The Va_Mg–Na_Mg pair in MgO (charge -1, spin 1, about C2v symmetry, nucleus: Mg with 6 O at 2.02 to 2.17 Å, 2.17 Å from the atom with the most spin, mean of 2 alike) was studied in PBEsol on HSE06 geometries (remark: the isotropic part lacks core polarization), where its isotropic part of the ²⁵Mg hyperfine tensor equals 1.45 MHz and its b(²⁵Mg) = (A∥ − a)/2 equals -0.32 MHz.